Computed values

bare Si(001)-(2×1) surface, biaxial strain +1.5%, reaction GeH4(g) → GeH3* + H* (dissociative adsorption) at the two atoms of one dimer (bare Si and bare Si), 2.44 nm² cell; rev-vdW-DF2//r2SCAN+rVV10 (remark: not checked against measurements); E_ads of the unreacted molecule (negative = bound): -0.44 eV; ΔE_rxn from the separated reactants to the product: -2.17 eV
amorphous SiO₂ surface with an OH density of 4.1 nm⁻², reaction O-H* + Si(nPr)(OMe)3 → O-Si(OMe)3* + C3H8 (first ligand exchange), 1.45 nm² cell; RPBE//r2SCAN+rVV10 (remark: not checked against measurements; one patch of a glass that a learned potential made); E_ads of the unreacted molecule (negative = bound): 0.05 eV; reaction energy with both reactants and products at infinite separation: -1.39 eV; E_rxn at the most stable site found (separated products vs. separated reactants): -1.33 eV; reaction energy excluding product desorption (separated reactants to adsorbed products): -1.11 eV; desorption energy of the gaseous product: -0.29 eV